First-principles data

Q: What does HSE06 give for Cs<sub>2</sub>Ni<sub>3</sub>Se<sub>4</sub> (Fmmm)?
A: The calculated band-gap energy is 1.9 eV.

Q: What does r2SCAN give for BaAu<sub>6</sub>Si<sub>2</sub> (P4/mmm)?
A: The g(E<sub>F</sub>) is 0.25 per eV per atom.

Task: estimate the r2SCAN+rVV10 result for Sn<sub>4</sub>SbTe<sub>2</sub>Se (P2/m).
Answer: ρλ product along the least favorable axis 22.3 ×10⁻¹⁶ Ω m²

Q: What does r2SCAN+rVV10 give for C10H14Cu2N4O8 (P-1)?
A: The atomic volume is 9 Å^3/atom.